Simulation summary

Crystal	Space group	Functional	Remark	Mixing enthalpy with respect to P4/nmm Sc2S and P4/nmm Sc2Te [meV atom⁻¹]
Sc8Te3S	I4mm	DFT (PBEsol)	doubtful: the cell and its end members may not have kept one structure	54.80